Computed values

At the GGA-PBE level, Pt2Cu3Al3 (P-6m2) shows a near-Fermi-level density of states (DOS, window half-width ≈ 0.2 eV) of 0.446 states/eV per atom. According to GGA-PBE, Hf2ZrTi2N5 (Cm) (under biaxial strain of -1.2% in the (010) plane) has a near-Fermi-level density of states (DOS, window half-width ≈ 0.2 eV) of 0.394 states/eV per atom and an average of the two in-plane principal stresses (tension taken as positive) of -7.654 GPa. According to GGA-PBE, RuWNiAl (F-43m) has a near-Fermi-level density of states (DOS, window half-width ≈ 0.2 eV) of 0.764 states/eV per atom and a mean magnitude of the group velocity on the Fermi surface of 2.879 10⁵ m/s. According to GGA-PBEsol, LaAu3SiAl (P2/m) (-3% [100] uniaxial strain) has a near-Fermi-level density of states (DOS, window half-width ≈ 0.2 eV) of 0.357 states/eV per atom, an E(ε) − E(0) of 7.577 meV atom⁻¹ and a uniaxial stress σ (positive in tension) of -4.255 GPa. According to revTPSS, Hf2PdH2 (I4/mmm) (under biaxial strain of +3% in the (001) plane) has a near-Fermi-level density of states (DOS, window half-width ≈ 0.2 eV) of 0.643 states/eV per atom. At the GGA-PBEsol level, Mn3SeTe2 (Imm2) shows a near-Fermi-level density of states (DOS, window half-width ≈ 0.2 eV) of 0.527 states/eV per atom, a spin polarization around the Fermi energy of -43.28 % and a largest single-site spin moment (m_max) of 4.275 μB. According to RPBE, SrBaNb2O6 (P4/mmm) has a near-Fermi-level density of states (DOS, window half-width ≈ 0.2 eV) of 0.246 states/eV per atom. At the LDA level, VSeTe (P-6m2) shows a near-Fermi-level density of states (DOS, window half-width ≈ 0.2 eV) of 0.784 states/eV per atom, a spin polarization around the Fermi energy of -22.41 % and a largest single-site spin moment (m_max) of 0.659 μB. At the LDA (VWN) level, TaMoW2 (Pmmm) shows a near-Fermi-level density of states (DOS, window half-width ≈ 0.2 eV) of 0.418 states/eV per atom and a mean magnitude of the group velocity on the Fermi surface of 7.547 10⁵ m/s. At the r²SCAN level, VWMoSi6 (Fmm2) (+2.25% shear strain between [100] and [010]) shows a near-Fermi-level density of states (DOS, window half-width ≈ 0.2 eV) of 0.318 states/eV per atom. At the GGA-PBEsol level, CuRuSeTe (R3m) shows a near-Fermi-level density of states (DOS, window half-width ≈ 0.2 eV) of 0.494 states/eV per atom and a mean magnitude of the group velocity on the Fermi surface of 4.184 10⁵ m/s. According to LDA, LiLaCdP2 (Pmmm) (remark: doubtful) has a near-Fermi-level density of states (DOS, window half-width ≈ 0.2 eV) of 0.244 states/eV per atom. At the GGA-PBEsol level, CaHfB4C4 (P4/m) (in the CaTiB4C4 lattice) shows a near-Fermi-level density of states (DOS, window half-width ≈ 0.2 eV) of 0.089 states/eV per atom. At the GGA-PBE level, MnTe (P63/mmc) (at 6 GPa) (remark: doubtful) shows a near-Fermi-level density of states (DOS, window half-width ≈ 0.2 eV) of 0.559 states/eV per atom. According to LDA, Ni6Si2Ge (P-6) (at a pressure of 10 GPa) has a near-Fermi-level density of states (DOS, window half-width ≈ 0.2 eV) of 0.344 states/eV per atom. According to GGA-PBE, CoAl7 (Pmmm) (under biaxial strain of +1% in the (001) plane) has a near-Fermi-level density of states (DOS, window half-width ≈ 0.2 eV) of 0.374 states/eV per atom, an E(ε) − E(0) of 1.723 meV atom⁻¹ and an average of the two in-plane principal stresses (tension taken as positive) of 1.817 GPa. At the GGA-PBE level, TaAl2 (Cmmm) shows a near-Fermi-level density of states (DOS, window half-width ≈ 0.2 eV) of 0.432 states/eV per atom. At the r²SCAN level, CoCuC2 (Amm2) (at 4.5 GPa) (remark: doubtful: the run may have ended in a false, metastable or unconverged electronic or spin state) shows a near-Fermi-level density of states (DOS, window half-width ≈ 0.2 eV) of 0.527 states/eV per atom and a mean magnitude of the group velocity on the Fermi surface of 3.045 10⁵ m/s. According to revTPSS, TaWCo6 (Fm-3m) (remark: doubtful: the average over energy may be far from the value at the Fermi level itself, and can even change the other way) has a near-Fermi-level density of states (DOS, window half-width ≈ 0.2 eV) of 0.881 states/eV per atom. At the GGA-PBEsol level, HfZrTi2N4 (Pmmm) (under biaxial strain of +1.6% in the (010) plane) shows a near-Fermi-level density of states (DOS, window half-width ≈ 0.2 eV) of 0.407 states/eV per atom and an average of the two in-plane principal stresses (tension taken as positive) of 9.335 GPa. According to r²SCAN, TiHfNbN3 (P3m1) has a near-Fermi-level density of states (DOS, window half-width ≈ 0.2 eV) of 0.367 states/eV per atom. According to r²SCAN, a freestanding sheet of SnWS3Se has a near-Fermi-level density of states (DOS, window half-width ≈ 0.2 eV) of 0.211 states/eV per atom. At the GGA-PBE level, Cu2RhCoAl4 (P4/mmm) (remark: doubtful) shows a near-Fermi-level density of states (DOS, window half-width ≈ 0.2 eV) of 0.420 states/eV per atom. At the revTPSS level, Li2AuSn (F-43m) ((111)-plane biaxial strain: +2.4%, cell clamped out of plane) shows a near-Fermi-level density of states (DOS, window half-width ≈ 0.2 eV) of 0.262 states/eV per atom and a mean magnitude of the group velocity on the Fermi surface of 10.27 10⁵ m/s. According to r²SCAN, GaAlNAs (R3m) (under biaxial strain of +0.75% in the (0001) plane) has a near-Fermi-level density of states (DOS, window half-width ≈ 0.2 eV) of 0.111 states/eV per atom, an E(ε) − E(0) of 1.098 meV atom⁻¹ and an average of the two in-plane principal stresses (tension taken as positive) of 1.427 GPa. At the LDA (VWN) level, diniobium carbide (P-3m1) (+1.5% [11-20] uniaxial strain) shows a near-Fermi-level density of states (DOS, window half-width ≈ 0.2 eV) of 0.452 states/eV per atom. At the GGA-PBEsol level, AgCu4NiSn2 (Pm) (under biaxial strain of -0.8% in the (010) plane) shows a near-Fermi-level density of states (DOS, window half-width ≈ 0.2 eV) of 0.339 states/eV per atom, an E(ε) − E(0) of 1.055 meV atom⁻¹ and an average of the two in-plane principal stresses (tension taken as positive) of -1.318 GPa. According to GGA-PBEsol, IrMoO5 (Amm2) (under biaxial strain of +3.6% in the (001) plane) has a near-Fermi-level density of states (DOS, window half-width ≈ 0.2 eV) of 0.330 states/eV per atom, an E(ε) − E(0) of 51.13 meV atom⁻¹ and an average of the two in-plane principal stresses (tension taken as positive) of 16.75 GPa. According to GGA-PBE, Fe2Co3Ag3 (P4mm) (+0.75% [001] uniaxial strain) has a near-Fermi-level density of states (DOS, window half-width ≈ 0.2 eV) of 0.772 states/eV per atom and a largest single-site spin moment (m_max) of 2.865 μB. At the rVV10 level, CuAl (P-6m2) (-2.25% [0001] uniaxial strain) shows a near-Fermi-level density of states (DOS, window half-width ≈ 0.2 eV) of 0.258 states/eV per atom, a mean magnitude of the group velocity on the Fermi surface of 8.455 10⁵ m/s, an E(ε) − E(0) of 4.525 meV atom⁻¹ and a uniaxial stress σ (positive in tension) of -4.748 GPa. At the GGA-PBE level, ZrMoN2 (P-3m1) shows a near-Fermi-level density of states (DOS, window half-width ≈ 0.2 eV) of 0.334 states/eV per atom and a mean magnitude of the group velocity on the Fermi surface of 3.490 10⁵ m/s. According to r²SCAN, Zr2AgC (P63/mmc) (on the lattice of Zr2InC) has a near-Fermi-level density of states (DOS, window half-width ≈ 0.2 eV) of 0.840 states/eV per atom.